Simulation summary

compound, theory, interfacial energy γ [J/m2]
Os/Ge(110) stack, DFT-r2SCAN, 1.85
LaRh2 on ZnO(10-10), DFT-r2SCAN, -1.46
NbGa3/InGaP2(001) stack, DFT-r2SCAN, 0.74
VP/c-BN(001) stack, DFT-r2SCAN, 4.16
"C49-TiSi2/Si(111) stack, with interfacial H", DFT-r2SCAN, 1.35
Pt2Si/diamond(110) stack, DFT-r2SCAN, 4.17
ZrAl3/SiGe(110) stack, DFT-r2SCAN, 0.94
"PtSi/Si(110) stack, with interfacial Bi", DFT-r2SCAN, 0.94